Simulation summary

When wurtzite AlN alloyed with Fe at 16.7% of the cation sites (stress-free, Al40Fe8N48 SQS supercell, one configuration) is calculated with r2SCAN+rVV10 (remark: an electronic state is unsure), the mean Born effective charge of Al (perpendicular to c) is 2.62 e, the mean Born effective charge of Al (along c) is 2.76 e, the mean Born effective charge of Fe (perpendicular to c) is 2.23 e, the mean Born effective charge of Fe (along c) is 2.52 e, the mean Born effective charge of N (perpendicular to c) is -2.55 e and the mean Born effective charge of N (along c) is -2.72 e.

When a W atom (bonded to 2 O at 1.97 to 2.36 Å and 8 W at 2.71 to 3.27 Å; in the electrode's outer plane) in a stack of W(110)/a-Al2O3/W(110) stack with 6.2 extra O atoms per nm² is calculated with PBEsol ΔSCF on r2SCAN geometries (remark: atoms' shifts narrowly missed their lab check; one small model of the interface; the stack has a lower, rebuilt form), the core-level W 4f7/2 binding energy (from the Fermi level, calibrated to one measured line) is 31.58 eV, the core-level W 4f binding-energy shift (relative to the mean line inside the electrode) is 0.42 eV, the initial-state part of the W 4f shift (relative to the mean line inside the electrode) is 0.58 eV and the final-state (screening) part of the W 4f shift (relative to the mean line inside the electrode) is -0.16 eV.